Calculated properties

[HISS] SrAg2Te2 (P-3m1): me* = 0.15 m0
[PET-MAD-S 1.6 (machine-learned potential)] CsBr3 (R-3m), (11-20) surface, 9.6 Å film: surface energy per unit area = 0.1 J/m²
[EV93] Sn₂In₃Au₃ (Pmm2), (110) surface plane, 9.5 Å thick film: density of electronic states g(E) within roughly 0.2 eV on either side of the Fermi level = 0.378 states/eV per atom
[r²SCAN] RhZnF₆ (R3̄), (101̄0) surface plane, 4.3 Å thick film: surface energy per unit area = 0.6 J/m²
[HSE06] GaCrMg₁₄ (P6̄m2), neutral gallium interstitial, 32-atom supercell, referenced to the pure elements (remark: doubtful: it includes the strain energy of another functional's geometry): defect formation energy = 1.6 eV
[PET-OMat-S (machine-learned potential)] B2NP (P-4m2): formation energy from the elements = -0.4 eV/atom
[PET-OMAD-S (machine-learned potential)] SrNi2Ga9 (P6/mmm), Pb substituting for Ga (2-fold site), 1 in 18 (remark: doubtful: the cell's symmetry or starting geometry may have kept it from a lower structure): ΔE_sub = 1.6 eV
[PBEsol] VZr₂C (P6₃/mmc), (112̄0) surface plane, 8.0 Å thick film (remark: doubtful): degree of spin polarisation around EF = 4.62 %
[r²SCAN] SnCu₃ (I4/mmm), (100) surface plane, 9.6 Å thick film: electron work function = 4.5 eV
[r²SCAN+rVV10] SrNi2Sb2 (P4/nmm), neutral Sr vacancy, 30-atom cell: density of electronic states g(E) within roughly 0.4 eV on either side of the Fermi level = 0.594 states/eV per atom
[HSE06] Ta5NbC6 (P-3m1), neutral C vacancy (site 2 of 3), 48-atom cell, from the pure elements (remark: doubtful: it includes the strain energy of another functional's geometry): defect formation energy = 0.7 eV
[BEEF-vdW] Ir₂Ti₂Mg (P4/mbm), (101) surface plane, 10.9 Å thick film: density of electronic states g(E) within roughly 0.2 eV on either side of the Fermi level = 0.786 states/eV per atom
[r²SCAN] Ru₃TaB (Pm3̄m), neutral ruthenium antisite on the boron site, 40-atom supercell, referenced to the pure elements: defect formation energy = 7.1 eV
[HISS] Cs2SrZn2S4 (C2/m), (110) surface, 11.8 Å film: theoretical Eg = 3.9 eV
[r²SCAN] strontium hafnium oxide (R3̄): theoretical largest gap near EF = 5.273 eV, theoretical HOMO-LUMO gap = 5.273 eV [measured: SrHfO3 (cubic perovskite, Pm-3m): band gap 6.1 eV]
[PBEsol] Ga₈P₆AsSb (Amm2), neutral phosphorus vacancy (site 2 of 3), 32-atom simulation cell: theoretical HOMO-LUMO gap = 0.000 eV